First-principles data

cubic yttrium oxide, gold atom occupying an yttrium lattice site, Wyckoff 24d, CN = 6 (O), d_avg = 2.28 Å / DFT-r2SCAN (remark: this charge state isn't settled) / Bader charge of the Au atom in charge state +3: 1.12 e
diamond cubic silicon (Fd-3m, #227), substitutional gold impurity / DFT-r2SCAN (remark: may be far off, from a poor partition) / Bader charge of the Au atom in charge state +1: -1.18 e / Bader charge of the Au atom in charge state 0: -1.30 e / Bader charge of the Au atom in charge state -1: -1.47 e
ferroelectric orthorhombic zirconia, gold interstitial / DFT-r2SCAN / Bader charge of the Au atom in charge state +4: 1.22 e / Bader charge of the Au atom in charge state +3: 1.02 e / Bader charge of the Au atom in charge state +1: 0.37 e
anatase titanium dioxide, gold atom occupying a titanium lattice site / DFT-r2SCAN / Bader charge of the Au atom in charge state +1: 1.81 e / Bader charge of the Au atom in charge state 0: 1.62 e / Bader charge of the Au atom in charge state -1: 1.30 e / Bader charge of the Au atom in charge state -3: 0.50 e
cuprous oxide (Pn-3m, #224), gold atom occupying a copper lattice site / DFT-r2SCAN / Bader charge of the Au atom in charge state 0: 0.24 e
ZnInGaO4 (R3m), interstitial Au / DFT-r2SCAN / Bader charge of the Au atom in charge state +1: 0.35 e
GeSi3 (P-4m2, #115), gold atom occupying a germanium lattice site, ordered alloy / DFT-r2SCAN (remark: may be far off, from a poor partition) / Bader charge of the Au atom in charge state 0: -1.20 e / Bader charge of the Au atom in charge state -1: -1.37 e
hexagonal lanthanum oxide, gold interstitial / DFT-r2SCAN / Bader charge of the Au atom in charge state +3: 0.99 e / Bader charge of the Au atom in charge state +1: 0.31 e / Bader charge of the Au atom in charge state -1: -0.60 e
corundum-type gallium oxide, gold atom occupying a gallium lattice site / DFT-r2SCAN / Bader charge of the Au atom in charge state +2: 1.71 e / Bader charge of the Au atom in charge state +1: 1.47 e / Bader charge of the Au atom in charge state 0: 1.22 e / Bader charge of the Au atom in charge state -1: 0.89 e / Bader charge of the Au atom in charge state -2: 0.44 e